Calculations on a MgZnO₂(1 0 0) slab (P4̄m2, #115) (4.9 Å thin film) with PBEsol+D3(BJ) yield a valence band maximum below the vacuum level of 5.5 eV.